| crystal | space group | case | functional | remark | result | observed |
|---|---|---|---|---|---|---|
| In4SbSe3 | I4/mmm, tetragonal | - | PBEsol | without LO-TO splitting | maximum zone-center phonon frequency (no LO-TO splitting) 159 cm^-1 | - |
| Hf3SSe2Te3 | R3, rhombohedral | - | BEEF-vdW | - | cell volume per atom 29.7 Å³ per atom | - |
| (100)-oriented Mg4Rh3Cu surface | I4/mmm, tetragonal | 4.4 Å film | HSE06 | doubtful: it includes the strain energy of another functional's geometry | γ_surf 1.41 J m-2 | - |
| AlB2P2As | Cmc2_1, orthorhombic | neutral phosphorus vacancy (next to 2 B), 72-atom cell | PBEsol | doubtful: it relaxed to a cell whose proportions differ from the given one's by over 8% | net spin magnetic moment per cell 0.874 μ_B; largest atomic spin magnetic moment 0.212 μ_B | - |
| (110)-oriented NaAuC2 surface | P4/mmm, tetragonal | 13.1 Å film | HSE06 | - | mean nearest-neighbour (NN) spacing 1.794 Å; film thickness t from the outermost nuclear positions 10.85 Å; minimum atomic pair distance r_min 1.234 Å | - |
| Rb3O4F | I4/mmm, tetragonal | - | HSE06 | - | theoretical energy gap 0.00 eV | - |
| Fe4Pt3Ni9 | Cmmm, orthorhombic | neutral iron vacancy (next to 8 Ni and 4 Pt), 32-atom cell, from the pure elements | r2SCAN | - | ΔE_f 1.47 eV | - |
| Cr3PtN | Pm-3m | - | HSE06 | not the ground state; doubtful | electronic density of states near the Fermi level (within about 0.4 eV) 0.591 states/eV per atom | - |
| Ge5Si | C2/m | (110) surface, 7.6 Å film, hydrogen-capped | HSEsol | - | IP 5.18 eV | - |
| Hf5Pt3 | I4/mcm, tetragonal | neutral hafnium vacancy (15-fold site), 32-atom cell | r2SCAN+SOC | - | electronic density of states near the Fermi level (within about 0.4 eV) 0.880 states/eV per atom | - |
| Nb2SnO6 | C2/m, monoclinic | - | BLYP | doubtful | harmonic average of the effective mass of holes over crystal directions 2.117 m_0 | - |
| CaYSe2 | P4/mmm | Na substituting for Ca, 1 in 8 | PBEsol | - | electronic density of states near the Fermi level (within about 0.4 eV) 0.269 states/eV per atom | - |
| Sr2BiF2 | I4/mmm | (101) surface, 3.9 Å film | r2SCAN+SOC | - | vacuum work function 2.74 eV | - |
| Li8N2Te | I4_1md, tetragonal | nitrogen-site phosphorus, 1 in 8 | r2SCAN | - | energy of substitution -0.41 eV | - |
| NiTe5 | P2/m, monoclinic | - | r2SCAN | - | cell volume per atom 28.9 Å³ per atom | - |
| perovskite strontium stannate | Pnma, orthorhombic | - | M08-SO | - | theoretical largest gap near E_F 6.638 eV; theoretical electronic gap between occupied and empty levels 6.638 eV | optical gap = 4.06 eV (perovskite) |
| Al2Mo3W2 | R-3m, rhombohedral | - | HSE06 | - | theoretical energy gap 0.00 eV | - |
| Ba2SeTe | R-3m | (11-20) surface, 9.5 Å film | PBEsol+D3 | - | electron affinity (EA) 1.56 eV | - |
| PbB2Se4 | I422 | (100) surface, 14.8 Å film | MACE-MPA-0 (machine-learned potential) | - | γ_surf 0.20 J m-2 | - |
| Ta2Nb4Si5 | C2/c, monoclinic | neutral silicon vacancy (next to 5 Nb, 3 Si and 2 Ta), 44-atom cell | r2SCAN | - | avg. 1NN radial relaxation around the defect (+ outward, − inward) -0.027 Å; largest displacement of a host atom 0.192 Å | - |
| SnPtS2Te2 | P3m1, trigonal | - | r2SCAN+D3(BJ) | - | lattice parameter a 3.833 Å; lattice constant c 11.92 Å | - |
| InGa5P3As3 | P3m1, trigonal | - | PBEsol | - | lattice parameter a 3.956 Å; lattice constant c 19.65 Å | - |
| (110)-oriented ThNiPb surface | F-43m, cubic | 11.6 Å film | r2SCAN | - | mean nearest-neighbour (NN) spacing 2.723 Å; film thickness t from the outermost nuclear positions 9.713 Å; minimum atomic pair distance r_min 2.587 Å | - |
| (110)-oriented V2Pt3 surface | I4/mmm, tetragonal | 5.7 Å film | PBEsol | - | electronic density of states near the Fermi level (within about 0.2 eV) 1.125 states/eV per atom | - |
| CaNiCuSi2 | I-4m2, tetragonal | neutral nitrogen in an interstitial position, 25-atom cell | PBEsol | - | electronic density of states near the Fermi level (within about 0.4 eV) 0.393 states/eV per atom | - |
| (11-20)-oriented Fe2Co surface | P-3m1, trigonal | 7.9 Å film | v2-sregTM | - | vacuum work function 4.93 eV | - |
| vanadium disulfide | R3m, rhombohedral | - | rVV10 | - | bulk modulus K 50 GPa | - |
| Mn2ZnGa9 | P1, triclinic | far pair | r2SCAN | - | electronic density of states near the Fermi level (within about 0.4 eV) 0.468 states/eV per atom; electron spin polarization in an energy window around E_F -40.14 %; net spin magnetic moment per cell 12.04 μ_B; largest atomic spin magnetic moment 3.144 μ_B | - |
| (100)-oriented Ge2STe surface | P2_1/m, monoclinic | 5.8 Å film | LAK | doubtful: it includes the strain energy of another functional's geometry | γ_surf 0.13 J m-2 | - |
| manganese(II) fluorosulfate | P-3, trigonal | neutral manganese-on-sulfur antisite, 33-atom cell, from the pure elements | r2SCAN | doubtful: it includes the strain energy of another functional's geometry | ΔE_f 0.49 eV | - |
| Mo | - | (001) film, about 8 Å thick, with Fe for the outermost Mo | HSE12s | - | largest atomic spin magnetic moment 3.560 μ_B | - |
| Ni7PdPt8 | I4/mmm, tetragonal | middle pair | r2SCAN | - | lattice parameter a 7.674 Å; lattice constant c 14.58 Å; minimum distance between the two palladium atoms 3.662 Å | - |